Computed values

At the r2SCAN+rVV10 level, NaAlSnP₂ [P3m1, No. 156] shows a net magnetization of 0.00 Bohr magnetons per atom.
At the r²SCAN level, NbRuAs [Pnma, No. 62] shows a calculated band gap of 0.00 eV.
According to r2SCAN+U, NiAlO(AsO₄) [Pnma, No. 62] has a largest site-resolved magnetic moment of 1.70 μ_B, a saturation magnetic polarisation Js of 0.00 T and a min(E_non-FM) − EFM of -2 meV per magnetic atom.
At the r²SCAN level, a neutral S vacancy in BaHfS3 [Pnma] (S-rich) shows an E_form of 3.50 eV.
At the r2SCAN+rVV10 level, Mn4Se3Br2 [P-3m1] shows a largest site-resolved magnetic moment of 4.31 μ_B, a saturation magnetic polarisation Js of 0.00 T and a min(E_non-FM) − EFM of -112 meV per magnetic atom.
At the PBEsol level, the ScCuSb(101̄0) surface [P6₃mc, No. 186] shows a surface energy of 1.21 J m⁻².
At the r²SCAN level, LiMnPO₄ [Cmcm, No. 63] shows a bulk elastic modulus of 113 GPa.
At the HSE06 level, Au₂In₂SeF₆ [Fd3̄m, No. 227] shows a calculated band gap of 1.79 eV.
According to PBEsol, the CeCoGa(001) surface [C2/m, No. 12] (non-spin-polarized) has a surface energy of 1.27 J m⁻².
At the r²SCAN level, the Co₈Si(100) surface [I4/mmm, No. 139] shows a surface energy of 2.41 J m⁻².
At the r2SCAN+D4 level, Ra₅Hg₄As₂ [P3̄m1, No. 164] shows a net magnetization of 0.00 Bohr magnetons per atom.
At the r²SCAN level, Ag₁₇PdF₉ [P3m1, No. 156] shows a net magnetization of 0.00 Bohr magnetons per atom.